Calculated properties

compound	system	method	remark	result
the aqueous cleavage of the Si-N bond of SiF3-N(SiH3)2 (a cluster model of silicon nitride) by HF	6 further explicit waters, etchant at 1 mol/L, associative path	PBE0-D3(BJ)/SMD//B3LYP-D4	this method missed its lab check	Gibbs energy of the fourth intermediate relative to the separated reactants (adduct, 25 °C) -13.6 kJ/mol; Gibbs energy of the fifth transition state relative to the separated reactants (Si-N breaks, 25 °C) -0.7 kJ/mol; Gibbs energy of the product complex relative to the separated reactants (25 °C) -24.5 kJ/mol
aqueous cleavage of the B-N bond of B(NH2)(OH)-NHB(NH2)2 (a cluster model of boron nitride) by water	in neat water with 3 additional explicit waters, associative route	ωB97M-V/SMD//B3LYP-D4	this method missed its lab check	Gibbs energy of the fourth intermediate relative to the separated reactants (adduct, 25 °C) 26.7 kJ/mol; Gibbs energy of the fifth transition state relative to the separated reactants (B-N breaks, 25 °C) 40.6 kJ/mol; Gibbs energy of the product complex relative to the separated reactants (25 °C) -6.2 kJ/mol